At the r²SCAN level, InAlTe3 (Cc) shows a theoretical bandgap energy of 1.45 eV.

At the r2SCAN0 level, Y8RuSi7O28 (Cm, No. 8) shows a formation energy from the elements of -3.40 eV per atom.

At the r²SCAN level, Hf2Zr2N3 (C2/m, No. 12) shows a magnetization M of 0.00 μB per atom.

According to r²SCAN, Ca3Ti2O7 (Cmc21) (gap: HSE06, wavelength: 589, thickness: 500) has a theoretical Kane energy parameter of the lowest vertical band-to-band transition of 0.02 eV.

According to r²SCAN, Sc2Fe3Os (P63/mmc) has a theoretical bandgap energy of 0.00 eV.

According to HSE, Ca5Ga2As6 (Pbam, No. 55) has a theoretical Eg (direct) of 0.71 eV and a bandgap calculated with spin–orbit coupling (SOC) of 0.69 eV.

According to r2SCAN+rVV10, a (210) slab of LiGeSbTe3 (P1, No. 1) has a surface energy per unit area of 0.36 J/m^2.

According to rev-vdW-DF2, ikunolite (Bi4S3) (R-3m) has a formation energy from the elements of -0.27 eV per atom.

At the r²SCAN level, interstitial H in TbNi4Cu (Cmmm) (remark: 4f moments left out) shows a binding energy Eb of one inserted H atom of 0.14 eV, a relaxation volume of one H interstitial of 2.7 Å³ and a change in the cell's net magnetic moment due to a single hydrogen interstitial of -0.66 μB.

According to the study of adsorption in HSE06+D4 (starting from r2SCAN's structures), a (103) slab of ZrNb2C2 (Immm, No. 71) has an energy of adsorption of oxygen from D4-corrected HSE06 of -2.75 eV.

At the r2SCAN, harmonic level, ordered Zr0.8Ti0.2N (I4/m, No. 87) shows a lowest zone-centre optical mode frequency calculated with r2SCAN (negative if imaginary) of 141 1/cm, a frequency of the top phonon branch at Γ at the r2SCAN level, ignoring LO-TO splitting of 532 1/cm, a lowest r2SCAN vibrational frequency among modes that double the unit cell (negative for an imaginary mode) of 78 1/cm, a softest unstable phonon frequency calculated with the r2SCAN functional (negative, or 0 if there is none) of 0 1/cm, a maximum phonon frequency (r2SCAN) of 546 1/cm and a phonon DOS centroid (r2SCAN) of 335 1/cm.

According to derived from a search for surface states (r2SCAN), CdAsP (Pna21) has a fraction of the bulk semilocal band gap retained at the surface of 100 %.